PBEsol+DMFT at 600 K predicts that CoTeO3 (space group Pnma) (double counting: following, kelvin: 600) has a magnetic ions' share of the states at the poorer edge of the gap by DMFT, taken as 0 if there is no gap or a wide band sets it of 34 % and a mean lasting moment of the Co atoms by DMFT of 2.9 μB.

DFT-HSE06 predicts that Na6Ga5As5O3 (space group R3m, No. 160) has a computed least direct gap of 1.31 eV.

DFT-r2SCAN gives Y2Co3Al (space group R-3m, No. 166) an energy of formation of -0.21 eV per atom.

DFT-r2SCAN gives Mg3Cd5 (space group I4/mmm, No. 139) a density of 6.21 g/cm³, an energy above competing phases of 22 meV/atom, a cohesive energy of 1.37 eV/atom and a states at Fermi level of 0.36 per eV per atom.

r2SCAN+D4 gives NH2BrO4 (space group P1) a net moment of 0.00 μB per atom.

r2SCAN+rVV10 predicts that vacancy-ordered double perovskite Cs2SnBr6 (space group Fm-3m, No. 225) has a net moment of 0.00 μB per atom.

r2SCAN+rVV10 gives K2NaScCl6 (space group Fm-3m, No. 225) a density of 2.24 g/cm³, an energy above competing phases of 31 meV/atom and a cohesive energy of 3.88 eV/atom.

DFT-r2SCAN gives LuMgScSe4 (space group Imma, No. 74) an energy above competing phases of 3 meV/atom.

r2SCAN+U gives Be2MoI2Cl5 (space group Pc, No. 7) an energy of formation of -1.24 eV per atom.

DFT-PBE predicts that MnSbS (space group P21/c, No. 14) (non-spin-polarized) has a density of 6.71 g/cm³, a cohesive energy of 3.51 eV/atom and a states at Fermi level of 0.55 per eV per atom.

PBEsol+DMFT at 600 K with a fixed double counting, paramagnetic gives ScCo5 (space group F-43m, No. 216) (double counting: fixed, kelvin: 600) a paramagnet's gap by DMFT of 0.0 eV, a paramagnet's largest lasting local moment along one axis by DMFT of 1.5 μB and a largest instantaneous local moment along one axis by DMFT of 1.81 μB.

r2SCAN+rVV10 gives KH3PO4Cl (space group P21, No. 4) a density of 2.06 g/cm³, an energy above competing phases of 4 meV/atom and a cohesive energy of 4.18 eV/atom.

r2SCAN+rVV10 gives RbTaBr6 (space group R-3, No. 148) a shear modulus of 8 GPa and a Young's modulus of 21 GPa.

DFT-r2SCAN predicts that LiMgPO4 (space group R3, No. 146) has an energy of formation of -2.74 eV per atom.

DFT-r2SCAN predicts that FeCo2Al3 (space group P4/mmm, No. 123) has a net moment of 0.00 μB per atom.

DFT-r2SCAN predicts that Si (space group I-42d, No. 122) has a density of 2.60 g/cm³, an energy above competing phases of 255 meV/atom and a cohesive energy of 4.41 eV/atom. In experiments on Si (diamond type, Fd-3m), the density is 2.33 g/cm³. In experiments on Si (diamond, Fd-3m), the cohesive energy is 108.9 kcal/mol (atomization energy).